Calculated properties

* amorphous HfO<sub>2</sub> initially with 6.7 OH per nm², after 6.7 per nm² of the OH were replaced with Br, recoil ejection of HfBr3 from the surface, kick along the outward normal to the group HfBr3 as a whole with ligands that it shared with its neighbours, which has 2 Hf-O and 1 Br-Hf bonds to the surface and whose Hf lies 2.07 Å below the highest atom, 1.19 nm² cell at 0 K, one trajectory after a recoil of 10.58 eV, the departing fragment being the kicked atoms with any ligands that hung on them, less any that have broken away: r2SCAN molecular dynamics (remark: a learned potential made the glass) upward displacement of the departing fragment at t = 26.04 fs 0.56 Å, upward displacement of the departing fragment at t = 50.04 fs 1.01 Å, upward displacement of the departing fragment at t = 80.04 fs 1.53 Å, upward displacement of the departing fragment at t = 113.04 fs 2.03 Å, upward displacement of the departing fragment at t = 149.04 fs 2.52 Å, upward displacement of the departing fragment at t = 191.04 fs 3.02 Å
* Cl- and NH-bearing β-Si<sub>3</sub>N<sub>4</sub>(0001) (6.0 and 6.0 per nm² respectively), recoil ejection of SiCl from the surface, kick along the outward normal to the group SiCl as a whole, which has 3 Si-N bonds to the surface and whose Si lies 1.80 Å below the highest atom, 1.50 nm² cell at 0 K, one trajectory after a recoil of 33.22 eV, the departing fragment being the kicked atoms with any ligands that hung on them, less any that have broken away: r2SCAN molecular dynamics upward displacement of the departing fragment at t = 43.42 fs 3.52 Å, upward displacement of the departing fragment at t = 50.99 fs 4.02 Å, upward displacement of the departing fragment at t = 58.83 fs 4.51 Å, upward displacement of the departing fragment at t = 101.38 fs 5.00 Å, upward displacement of the departing fragment at t = 119.38 fs 5.51 Å